DFT results

1. YAsS₄ [P1̄]: r2SCAN+rVV10 gap slope with pressure -131 meV/GPa, calculated gap slope with log volume 2.45 eV, calculated least direct gap slope with log volume 2.43 eV, hydrostatic bulk modulus 18.8 GPa
2. MgSi [P21/m]: DFT-r2SCAN interband ε2 (3 eV) 25, interband ε2 (5 eV) 7.4
3. RbHgMnCl5 [C2/c]: r2SCAN+U+rVV10 calculated band gap 2.2 eV
4. IrRh₃Ca₂ [P6₃/mmc]: DFT-r2SCAN colour CIELAB (L*) 81, colour CIELAB (a*) 1, colour CIELAB (b*) 2, colour CIELAB (C*) 3
5. InAgMg₆ [P6̄m2]: DFT-r2SCAN volume 21 Å³ per atom
6. NiRh6Cu [C2/m]: DFT-r2SCAN volume 13 Å³ per atom
7. Tl3Tm3US8 [R-3m]: r2SCAN+rVV10 electron mass (in the ab plane) 2.5 m_e
8. AgCoLa₂N [P4/mmm]: DFT-r2SCAN volume 21 Å³ per atom
9. ZnCl₂ [P2₁/c]: r2SCAN+rVV10 mean Bader charge (Zn) 1.18 e, mean Bader charge (Cl) -0.59 e
10. AlNiBi₂O₆ [R3]: r2SCAN+U distance to the next valence band of its spin 0.02 eV
11. Cd₃Te₂O₆Cl₂ [C2/m]: r2SCAN+rVV10 shifted to the HSE06 gap onset of direct absorption at 1 per μm 4.19 eV, calculated onset above band gap 0.20 eV, onset of direct absorption at 10 per μm 5.00 eV, direct absorption at 589 nm 0.00 per μm, efficiency of an ideal solar cell 0.5 μm thick by direct absorption 0.0 %
12. AlBaGe₃ [Fmm2]: DFT-r2SCAN field gradient Vzz (Ba) -2.71 ×10²¹ V/m², field gradient's asymmetry (Ba) 0.28, quadrupole coupling size (Ba) 15.4 MHz, highest NQR line (Ba) 7.82 MHz, field gradient Vzz (Al) -0.11 ×10²¹ V/m², field gradient's asymmetry (Al) 0.81
13. Zn₅CuRh₄ [P4/mmm]: DFT-r2SCAN interband ε2 (3 eV) 10, interband ε2 (5 eV) 5.3
14. MoGd₃O₇ [Pnma]: r2SCAN+U site moments (Mo) 0.52 μB
15. Ga₃Ni₂Sr₂ [C2/m]: DFT-r2SCAN elastic constant (C11) 107 GPa, elastic constant (C12) 40.8 GPa, elastic constant (C13) 25.8 GPa, elastic constant (C22) 136 GPa, elastic constant (C23) 57.1 GPa, elastic constant (C33) 129 GPa
16. Ru₂NiCoLa₈ [P2/m]: DFT-r2SCAN magnetic moment 0.0 μB per atom
17. SnGa₆Sr₁₂ [Im3̄]: DFT-r2SCAN electrons per atom (filled shells, Ga 4s) 1.5, band centre from the Fermi level (filled shells, Ga 4s) -5.69 eV, electrons per atom (filled shells, Ga 4p) 3.0, band centre from the Fermi level (filled shells, Ga 4p) -1.13 eV, electrons per atom (filled shells, Sn 5s) 1.8, band centre from the Fermi level (filled shells, Sn 5s) -6.52 eV
18. Pr₃CBr₅ [P1̄]: r2SCAN+rVV10 elastic constant (C24) 2.5 GPa, elastic constant (C25) -1.6 GPa, elastic constant (C26) -9.2 GPa, elastic constant (C34) -10.6 GPa, elastic constant (C35) -7.0 GPa, elastic constant (C36) 3.0 GPa
19. MnCd₂Cs₃F₉ [P3̄m1]: r2SCAN+U electron effective mass 0.48 electron masses
20. Ti₃Te₂ [I4/mmm]: r2SCAN+rVV10 field gradient Vzz (Te) 0.95 ×10²¹ V/m², field gradient's asymmetry (Te) 0.12
21. PtSrGeSi₂ [I4mm]: DFT-r2SCAN formation energy -0.7 eV per atom
22. InPS₄ [C222₁]: r2SCAN+rVV10 mean Bader basin volume (In) 18.1 Å³, mean Bader basin volume (P) 10.3 Å³, mean Bader basin volume (S) 28.5 Å³
23. Mn2Fe4GeSi [P-4m2]: DFT-r2SCAN interband ε2 (0.5 eV) 52, interband ε2 (0.75 eV) 29, interband ε2 (1 eV) 26, interband ε2 (1.25 eV) 23, interband ε2 (1.5 eV) 22, interband ε2 (2 eV) 18
24. Ag2Br4Cl [C2/m]: r2SCAN+rVV10 nearest neighbours (Br–Br) 2.47 Å, nearest neighbours (Br–Cl) 2.50 Å, nearest neighbours (Ag–Br) 2.52 Å, nearest neighbours (Ag–Cl) 2.56 Å
25. SnAg₂Ca₄ [R3̄m]: DFT-r2SCAN (remark: metallic, and in good metals electrons carry most of the heat) bulk over shear modulus 1.66, longitudinal sound speed 3.76 km/s, transverse sound speed 2.17 km/s, mean sound speed 2.41 km/s, Debye temperature 234 K, minimum lattice thermal conductivity 0.48 W/(m K)
26. In2AsSe [P4/mmm]: DFT-r2SCAN mean interband ε2 from 800 to 2500 nm 3.4
27. V₂CoO₆ [Amm2]: r2SCAN+U nearest neighbours (V–O) 1.57 Å, nearest neighbours (Co–O) 1.96 Å
28. Mn₄LaSi₂ [P4₂/mnm]: DFT-r2SCAN formation energy -0.4 eV per atom
29. Hg₄K₃F₁₂ [Im3̄]: DFT-r2SCAN plasma frequency 1.84 eV, rms Fermi velocity 2.79 ×10⁵ m/s, resistivity times mean free path 40.8 ×10⁻¹⁶ Ω m²
30. Cu₂AgNaCl₄ [I4̄2m]: DFT-r2SCAN nearest neighbours (Cu–Cl) 2.33 Å, nearest neighbours (Ag–Cl) 2.59 Å, nearest neighbours (Na–Cl) 2.65 Å
31. Sn₃Ag₂Se₆ [C2/m], 119Sn nuclear gamma resonance (NGR) spectrum: DFT-r2SCAN mean isomer shift against CaSnO3 or SnO2 2.42 mm/s
32. PbRaTeO₆ [P312]: DFT-r2SCAN hole mass (in the ab plane) 6.6 m_e, hole mass (along c) 4.6 m_e